DFT results

compound, system, method, remark, "core-level In 3d binding-energy shift (relative to its element's mean in the defect-free film, mean over the 7 sites where it's bonded to 5 O) [eV]", "core-level In 3d binding-energy shift (relative to its element's mean in the defect-free film, mean over the 8 sites where it's bonded to 6 O) [eV]"
amorphous InGaZnO4 generated with a cooling rate of 3 K/ps, metal atom (of those within 4 Å) whose 1s level changes most at interstitial H (charge +1), HSE06 ΔSCF on r2SCAN geometries, "not checked against measurements; a learned potential made the glass; without the cell's charged background, about 0.2 eV higher per unit of positive charge; some sites include a lasting rearrangement of the glass", 0.42, 0.08